r2SCAN meta-GGA predicts that MnPt6Al (P4/mmm) has a width of the energy range where the principal components of Re ε differ in sign of 0.00 eV and an avg. Im ε_inter for λ from 800 to 2500 nm of 34.

r²SCAN shifted to the HSE06 gap gives Ba2LaNpO6 (P2_1/c) a photon energy at which the direct absorption coefficient reaches 1 μm⁻¹ of 4.17 eV, a theoretical offset of the absorption onset above the band gap of 1.02 eV, a photon energy at which the direct absorption coefficient reaches 10 μm⁻¹ of 5.63 eV, a coefficient of direct absorption for 589 nm light of 0.00 per μm and a limiting efficiency of a 0.5-micrometre-thick solar cell based on the direct absorption spectrum of 0.4 %.

r2SCAN meta-GGA predicts that NbNi8RhAl2 (P4/mmm) has a N(E_F) of 0.65 per eV per atom.

HSE06 hybrid DFT predicts that CdGaBrCl4 (C2/m) has a theoretical E_gap of 4.26 eV.

r²SCAN+U predicts that Li4FeNbTe2O12 (P1) has a m_e* of 1.00 mₑ.

r2SCAN meta-GGA predicts that La2Si2O7 (P21/c) has a m_e* (6° from [100]) of 0.59 mₑ, a m_e* at 6° from the ab-plane normal of 0.82 mₑ and an electron effective mass along [010] of 0.85 mₑ.

r²SCAN+rVV10 gives BiSb3S6 (P2_1/m) a sulfur 3p occupation number per atom of 4.6 and a DOS-weighted average of E − E_VBM over occupied S 3p states of -2.71 eV.

r2SCAN meta-GGA gives Co5Al4Si (P4/mmm) an abs. cross section per particle volume (small sphere in water, 400–700 nm) of 18 μm²/μm³ and an abs. cross section per particle volume (small sphere in water, 700–1350 nm) of 8.7 μm²/μm³.

r2SCAN meta-GGA predicts that Zr4InGaN2 (P-6m2) has an avg. Im ε_inter for λ from 800 to 2500 nm of 28.

r²SCAN+rVV10 gives In2GaTe4 (I-42m) an ε_1 at 633 nm of 11 and a dielectric loss factor ε″ at 633 nm wavelength of 3.3.

r2SCAN meta-GGA predicts that Ca2LaGaO (P4/mmm) has an abs(C_Q) for La of 19.5 MHz, a highest ν_NQR(La) of 4.17 MHz, a gallium electric field gradient (V_zz) of 2.15 ×10²¹ V/m², an EFG asymmetry parameter η at the Ga site of 0.00, an abs(C_Q) for Ga of 8.91 MHz and a highest ν_NQR(Ga) of 4.45 MHz.

HSE06 hybrid DFT predicts that BaSO3 (barium sulphite) (Pm) has a theoretical E_gap of 6.00 eV.

r2SCAN meta-GGA gives Ti2AlO (P63/mmc) an imaginary part of the interband dielectric function at 3 eV of 11 and an imaginary part of the interband dielectric function at 5 eV of 9.1.

r2SCAN meta-GGA predicts that La3Cu4Sb4O2 (I4/mmm) has a ΔH_f of -1.36 eV atom⁻¹.

r2SCAN meta-GGA predicts that CaMgGa2Al (I-4m2) has a stiffness coefficient c11 of 112 GPa, a stiffness coefficient c12 of 31.9 GPa, a stiffness coefficient c13 of 24.8 GPa, a stiffness coefficient c33 of 138 GPa, a stiffness coefficient c44 of 49.6 GPa and a stiffness coefficient c66 of 39.6 GPa.

r2SCAN meta-GGA predicts that SrNiRhGa2 (I-4m2) has an average atomic basin volume of strontium from Bader analysis of 18.3 Å³, an average atomic basin volume of nickel from Bader analysis of 16.2 Å³, an average atomic basin volume of rhodium from Bader analysis of 21.4 Å³ and an average atomic basin volume of gallium from Bader analysis of 18.6 Å³.